Computed values

Q: What does r2SCAN+D3(BJ) give for NbW (No. 65)?
A: The ΔH_f is -0.04 eV per atom.

Q: What does PBEsol give for La5Al (Cmmm) (remark: without LO-TO splitting)?
A: The highest phonon wavenumber at q = 0 (without LO–TO splitting) is 173 cm⁻¹.

Q: What does OFR2 give for W2GaC (No. 160) (lattice fixed to that of V2GaC)?
A: The electronic density of states near the Fermi level (within about 0.2 eV) is 0.480 states/eV per atom and the mean Fermi velocity ⟨v_F⟩ is 4.373 10⁵ m/s.

Task: estimate the HSE06 result for FePtSi2 (No. 123).
Answer: ΔH_f -0.16 eV per atom

Task: estimate the DD-r2SCANH result for CoI3 (No. 148) (at 4.5 GPa).
Answer: calculated band gap 1.06 eV

Task: estimate the HISS result for Ti6Zn2C (P4/mmm).
Answer: calculated band gap 0.00 eV

Q: What does GW (G₀W₀@r2SCAN) give for Ga3Al2BP6 (No. 156)?
A: The calculated direct band gap is 1.615 eV.

Task: estimate the SOGGA result for Sn2GaSbS5 (R3m).
Answer: calculated band gap 0.00 eV

Q: What does PBEsol give for Pb3MgSe2Te2 (No. 160) (lattice fixed to that of Pb3CdSe2Te2) (remark: without LO-TO splitting)?
A: The highest phonon wavenumber at q = 0 (without LO–TO splitting) is 206 cm⁻¹.

Q: What does WC give for La5YSnSiC2 (No. 71)?
A: The electronic density of states near the Fermi level (within about 0.4 eV) is 0.550 states/eV per atom.

Q: What does r2SCAN give for ordered Zn0.5Cd0.5Ge0.5Si0.5As2 (No. 82)?
A: The mean atomic volume is 23.3 Å^3/atom.

Q: What does HSE06 give for KHfO3 (No. 12)?
A: The calculated direct band gap is 5.730 eV.

Q: What does r2SCAN+D3(BJ) give for MgSe (No. 136) ((100) in-plane biaxial strain of -0.8%)?
A: The lowest Γ-point phonon frequency excluding acoustic modes (imaginary reported as negative) is 25.11 cm⁻¹, the mean electronic dielectric constant ε_∞ is 4.087 and the isotropically averaged refractive index n(λ → ∞) is 2.022.
Measurements on unstrained MgSe (phase not stated) find a refractive index of 2.42 (at 589 nm). Measurements on unstrained MgSe (rock-salt, Fm-3m) find an electronic permittivity of 5.95.

Q: What does PBEsol+D3(BJ) give for Ba2SrCaTe4 (Cmmm)?
A: The calculated band gap is 1.64 eV.

Q: What does PBEsol give for Fr2K2OBr2 (I4/mmm) (on the lattice of Fr2K2OI2) (remark: without LO-TO splitting)?
A: The highest phonon wavenumber at q = 0 (without LO–TO splitting) is 270 cm⁻¹.

Task: estimate the PBEsol result for ordered BeS0.5Se0.5 (No. 122) (at 5 GPa).
Answer: lowest Γ-point phonon frequency excluding acoustic modes (imaginary reported as negative) 154.8 cm⁻¹, mean phonon thermal conductivity κ_ph at a temperature of 300 K 72.35 W/(m K), basal-plane (⊥ c) lattice thermal conductivity at T = 300 K 71.50 W/(m K), lattice thermal conductivity κ_L along c at 300 K 74.06 W/(m K) and mean phonon thermal conductivity κ_ph at 300 K, excluding phonon-isotope scattering 96.32 W/(m K)

Task: estimate the r2SCAN result for Ba2CaF6 (No. 71) (remark: doubtful).
Answer: hole effective mass (harmonic mean over directions) 4.539 m_0

Q: What does MACE-MPA-0 (machine-learned potential) give for B2NP (No. 156)?
A: The Voigt–Reuss–Hill shear modulus is 91.57 GPa, the E_Hill is 236.2 GPa, the elastic stiffness constant C11 is 278.7 GPa, the elastic stiffness constant C12 is 108.9 GPa, the elastic stiffness constant C13 is 120.4 GPa and the elastic stiffness constant C33 is 483.6 GPa.

Task: estimate the optPBE-vdW result for NbS2 (No. 8).
Answer: calculated band gap 0.00 eV
In the lab, NbS2 (2H, P63/mmc) shows a band gap of 0 eV (a metal, no gap).

Q: What does PBEsol+D3 give for GaAl3As3Sb (Cm) (-0.5% biaxial strain in the (100) plane)?
A: The calculated direct band gap is 0.996 eV.

Task: estimate the r2SCAN result for YLaPdCu (No. 216) (lattice fixed to that of YScPdCu).
Answer: electronic density of states near the Fermi level (within about 0.2 eV) 0.683 states/eV per atom, mean Fermi velocity ⟨v_F⟩ 4.574 10⁵ m/s, intraband plasma frequency ω_p (isotropic average) 5.190 eV and mean ρ_0 × λ over crystal directions 10.23 10⁻¹⁶ Ω m²

Task: estimate the PET-MAD-S 1.6 (machine-learned potential) result for Mg2PtSn (P4/mmm).
Answer: mean atomic volume 19.2 Å^3/atom

Q: What does PBEsol give for K2SO3 (No. 164)?
A: The calculated band gap is 4.86 eV.

Q: What does rSCAN give for V2TaSi2 (No. 127)?
A: The mean atomic volume is 14.0 Å^3/atom.

Q: What does PBEsol give for Nb2Ni (No. 140) ((100) in-plane biaxial strain of +1.6%)?
A: The mean atomic volume is 15.5 Å^3/atom.

Q: What does r2SCAN+SOC give for RaMgAsH (No. 156)?
A: The hole effective mass (harmonic mean over directions) is 0.749 m_0.

Task: estimate the r2SCAN result for kesterite Cu2ZnGeS4 ((100) in-plane biaxial strain of +3%) (remark: without LO-TO splitting).
Answer: highest phonon wavenumber at q = 0 (without LO–TO splitting) 354 cm⁻¹

Task: estimate the PBEsol+SOC result for Mn2FeAl3 (P4/mmm).
Answer: net spin moment 0.69 Bohr magnetons per atom

Task: estimate the LDA result for white tin (Sn) ((100) in-plane biaxial strain of -0.8%).
Answer: electronic density of states near the Fermi level (within about 0.2 eV) 0.437 states/eV per atom, mean Fermi velocity ⟨v_F⟩ 13.32 10⁵ m/s, strain energy per atom 0.928 meV atom⁻¹ and average in-plane stress (σ_xx + σ_yy)/2 (tensile > 0) -0.724 GPa

Task: estimate the r2SCAN+D3(BJ) result for ordered TiS1.25Te0.75 (No. 156).
Answer: lowest Γ-point phonon frequency excluding acoustic modes (imaginary reported as negative) 16.19 cm⁻¹

Task: estimate the AM05 result for ordered Al0.5Ga0.5Te (No. 123).
Answer: mean atomic volume 24.3 Å^3/atom

Task: estimate the PBEsol result for TaVN2 (No. 51).
Answer: mass density 11.26 g cm⁻³, mean NN distance 2.122 angstrom, unit-cell parameter a 5.583 angstrom, lattice parameter b 2.833 angstrom, unit-cell edge length c 4.849 angstrom and average nearest-neighbor distance at the 6-coordinate V site 2.118 angstrom